Q: What does HSE12 give for NbPt4W3 (space group I4/mmm, #139) (remark: doubtful)?
A: The density of states within about 0.2 eV of the Fermi level is 0.321 states/eV per atom.

Task: estimate the PBEsol+SOC result for Rh7V (space group Fm-3m, #225).
Answer: density of states within about 0.2 eV of the Fermi level 0.981 states/eV per atom

Q: What does DFT-PBEsol give for Cu3Li (space group Pm-3m, #221) (+3.6% shear strain between [110] and [001]) (remark: doubtful)?
A: The density of states within about 0.2 eV of the Fermi level is 0.340 states/eV per atom and the mean Fermi velocity is 7.363 10⁵ m/s.

Task: estimate the DFT-PBEsol result for AsIrLa (space group I4_1md, #109) (+2% biaxial strain in the (100) plane).
Answer: density of states within about 0.2 eV of the Fermi level 0.575 states/eV per atom, energy relative to the unstrained cell 9.016 meV/atom and mean in-plane stress, positive in tension 3.219 GPa

Task: estimate the DFT (LDA) result for Co2HfSi2 (space group I4/mmm, #139) (+3% biaxial strain in the (100) plane, other dimensions held).
Answer: density of states within about 0.2 eV of the Fermi level 0.578 states/eV per atom

Q: What does hybrid DFT (HSE06) give for Au2InPt (space group I-4m2, #119)?
A: The density of states within about 0.2 eV of the Fermi level is 0.262 states/eV per atom and the mean Fermi velocity is 11.15 10⁵ m/s.

Task: estimate the r²SCAN+SOC result for Co3GaSc2 (space group R-3m, #166) (at 10 GPa).
Answer: density of states within about 0.2 eV of the Fermi level 1.050 states/eV per atom

Task: estimate the LDA (VWN) result for Hf2MgRh (space group P4mm, #99) (at 6 GPa).
Answer: density of states within about 0.2 eV of the Fermi level 0.442 states/eV per atom and mean Fermi velocity 4.248 10⁵ m/s

Task: estimate the rVV10 result for Nb3Te2 (space group I4/mmm, #139) (+2% biaxial strain in the (001) plane).
Answer: density of states within about 0.2 eV of the Fermi level 0.595 states/eV per atom and mean in-plane stress, positive in tension 4.438 GPa

Task: estimate the DFT (r2SCAN) result for HfMo2Nb (space group Pm, #6).
Answer: density of states within about 0.2 eV of the Fermi level 0.919 states/eV per atom, mean Fermi velocity 4.640 10⁵ m/s, Drude plasma energy (mean over directions) 6.485 eV and resistivity times mean free path, ρλ (mean over directions) 6.965 10⁻¹⁶ Ω m²

Q: What does HSE06+D3(BJ) give for Hf3S2SeTe3 (space group R3, #146) (-3% biaxial strain in the (0001) plane, other dimensions held)?
A: The density of states within about 0.2 eV of the Fermi level is 0.170 states/eV per atom, the energy relative to the unstrained cell is 18.56 meV/atom and the mean in-plane stress, positive in tension is -4.114 GPa.

Q: What does DFT (LDA) give for MoN (space group P63/mmc) (+2.4% biaxial strain in the (11-20) plane)?
A: The density of states within about 0.2 eV of the Fermi level is 0.399 states/eV per atom, the energy relative to the unstrained cell is 27.32 meV/atom and the mean in-plane stress, positive in tension is 18.64 GPa.

Task: estimate the HISS result for MoPd3Ti4 (space group P4/mmm, #123).
Answer: density of states within about 0.2 eV of the Fermi level 0.727 states/eV per atom

Q: What does hybrid DFT (HSE06) give for AgGeV (space group P4/nmm, #129)?
A: The density of states within about 0.2 eV of the Fermi level is 0.441 states/eV per atom.

Q: What does DFT (r2SCAN) give for Bi2Pd (space group I4/mmm)?
A: The density of states within about 0.2 eV of the Fermi level is 0.426 states/eV per atom and the mean Fermi velocity is 8.385 10⁵ m/s.

Task: estimate the revTPSS result for LaSr (space group P4/nmm, #129).
Answer: density of states within about 0.2 eV of the Fermi level 1.223 states/eV per atom

Q: What does rev-vdW-DF2 give for Ba2O3Sc (space group Immm, #71) (+1.5% uniaxial strain along [001], other dimensions held)?
A: The density of states within about 0.2 eV of the Fermi level is 0.130 states/eV per atom, the energy relative to the unstrained cell is 2.034 meV/atom and the uniaxial stress, positive in tension is 2.202 GPa.

Task: estimate the DFT-PBEsol result for InO2Pd (space group R-3m, #166).
Answer: density of states within about 0.2 eV of the Fermi level 0.191 states/eV per atom, mean Fermi velocity 5.176 10⁵ m/s, shear modulus (Hill average) 43.81 GPa, Young's modulus (Hill average) 119.3 GPa, elastic constant C11 177.7 GPa and elastic constant C12 89.91 GPa

Q: What does HISS give for S5SeTaTi2 (space group P3m1, #156) (at 6 GPa)?
A: The density of states within about 0.2 eV of the Fermi level is 0.224 states/eV per atom.

Q: What does OFR2 give for YZrC2 (space group P4/mmm)?
A: The density of states within about 0.2 eV of the Fermi level is 0.438 states/eV per atom and the mean Fermi velocity is 6.106 10⁵ m/s.

Task: estimate the LDA (VWN) result for Zr2WIn (space group P4/mmm).
Answer: density of states within about 0.2 eV of the Fermi level 0.595 states/eV per atom and mean Fermi velocity 4.085 10⁵ m/s

Task: estimate the GAM result for NbNi2 (space group Immm, #71).
Answer: density of states within about 0.2 eV of the Fermi level 0.795 states/eV per atom and mean Fermi velocity 3.289 10⁵ m/s

Task: estimate the OFR2 result for Ca2CuGaRh (space group Imm2, #44) (at 2 GPa).
Answer: density of states within about 0.2 eV of the Fermi level 0.496 states/eV per atom

Q: What does r²SCAN+rVV10 give for CuOSc2 (space group R3m, #160) (-3% biaxial strain in the (0001) plane)?
A: The density of states within about 0.2 eV of the Fermi level is 0.718 states/eV per atom, the mean Fermi velocity is 2.334 10⁵ m/s, the energy relative to the unstrained cell is 18.68 meV/atom and the mean in-plane stress, positive in tension is -7.165 GPa.

Q: What does BEEF-vdW give for AgNi2Sb (space group Fm-3m, #225) (on the lattice of Ni2CuSb)?
A: The density of states within about 0.2 eV of the Fermi level is 0.495 states/eV per atom, the mean Fermi velocity is 6.422 10⁵ m/s and the largest spin moment on one atom is 0.000 μB.

Q: What does hybrid DFT (HSE06) give for Mg3RuSc4 (space group P4/mmm, #123) (remark: doubtful: the average over energy may be far from the value at the Fermi level itself, and can even change the other way)?
A: The density of states within about 0.2 eV of the Fermi level is 0.343 states/eV per atom.

Task: estimate the r²SCAN+SOC result for Mo2Si2TiZr (space group I4mm, #107) (on the lattice of TiZrTa2Si2).
Answer: density of states within about 0.2 eV of the Fermi level 0.561 states/eV per atom

Q: What does r²SCAN+SOC give for Ta3W (space group Cmmm, #65)?
A: The density of states within about 0.2 eV of the Fermi level is 1.028 states/eV per atom and the mean Fermi velocity is 4.929 10⁵ m/s.

Q: What does DFT-PBEsol give for kotulskite (palladium monotelluride) (-0.5% biaxial strain in the (0001) plane)?
A: The density of states within about 0.2 eV of the Fermi level is 0.506 states/eV per atom, the mean Fermi velocity is 5.903 10⁵ m/s, the energy relative to the unstrained cell is 0.621 meV/atom and the mean in-plane stress, positive in tension is -0.905 GPa.

Task: estimate the DFT-PBEsol result for L12 Au3Cu (remark: doubtful).
Answer: density of states within about 0.2 eV of the Fermi level 0.319 states/eV per atom

Task: estimate the DFT (LDA) result for MoRu3 (space group Pmm2).
Answer: density of states within about 0.2 eV of the Fermi level 0.917 states/eV per atom and mean Fermi velocity 4.470 10⁵ m/s

Task: estimate the WC result for WSi (space group P213).
Answer: density of states within about 0.2 eV of the Fermi level 0.573 states/eV per atom